Simulation summary

vdW-DF gives Ca2FeN2 [C2/m] (remark: not the ground state) a magnetization M of 0.4 μB per atom.
In the lab, CS14 (R-3m) shows a = 10.668, c = 11.551 Å (rhombohedral, single crystal, X-ray diffraction). HSE06+D3 gives CS14 [R-3m, rhombohedral] a length of lattice vector a of 11.05 Å, a c lattice constant of 11.88 Å, a D_calc of 1.829 g cm⁻³, an average nearest-neighbor distance of 1.939 Å, a minimum distance from S to its nearest neighbors of 1.542 Å and a maximum distance from S to its first-shell neighbors of 2.038 Å.
PBEsol gives CaNOY [P4/mmm, tetragonal] a formation enthalpy of -2.4 eV atom⁻¹.
PET-MAD-S 1.6+D3(BJ) (machine-learned potential) gives Zn4SSe2Te [I-42m] a VRH shear modulus G of 29.42 GPa, a modulus of elasticity (Hill average) of 76.19 GPa, a stiffness matrix element C11 of 86.46 GPa, a stiffness matrix element C12 of 49.20 GPa, a stiffness matrix element C13 of 49.74 GPa and a stiffness matrix element C33 of 86.51 GPa.
HSE12 gives As2SiZn [R3m, rhombohedral] (under biaxial strain of +2% in the (11-20) plane) a volume per atom of 23 Å^3/atom.
Measurements on unstrained C (diamond, Fd-3m) find a band gap of 5.5 eV (300 K). HSEsol predicts that cubic diamond (C) (+3% biaxial strain in (110), no Poisson relaxation) has a theoretical band-gap energy of 4.9 eV.
HISS predicts that Ga4AlAs2Bi3 [Imm2] has an electronic density of states near the Fermi level (within about 0.2 eV) of 0.007 states/eV per atom.
PBEsol predicts that Pt2CuLi [Fm-3m] has a lowest optical phonon frequency at Γ (imaginary shown as negative) of 119.0 cm-1.
PET-MAD-S 1.6 (machine-learned potential) predicts that BeMg3Se4 [I-42m, tetragonal] has a compression modulus of 53 GPa.
PBEsol+D3(BJ) gives As2Ga3N [P3m1, trigonal] a volume per atom of 19 Å^3/atom.
HSE06 gives IrMo3Zr2 [R-3m, rhombohedral] an electronic density of states near the Fermi level (within about 0.2 eV) of 0.617 states/eV per atom.
HSE06 predicts that MoRhTa2 [P4/mmm, tetragonal] has an elastic Debye temperature θ_D of 329.9 K.